compound & case & method & remark & isotropic hyperfine constant a$_{iso}$ of ¹³⁹La [MHz] & ¹³⁹La dipolar hyperfine term A$_{dip}$ (A∥ = A$_{iso}$ + 2A_dip) [MHz] \\
\hline
hexagonal La$_{2}$O$_{3}$ & substitutional Y impurity at the La site paired with an O-site vacancy, charge -1, spin 1/2, on the O site with 6 La at a mean 2.73 Å, about C1 symmetry, nucleus: La with 7 O at 2.35 to 2.83 Å, 3.84 Å from the atom with the most spin & PBEsol on HSE06 geometries & this charge is never the stable one; the defect's images may have set the spin's place; the isotropic part lacks core polarization & -2.25 & 4.02 \\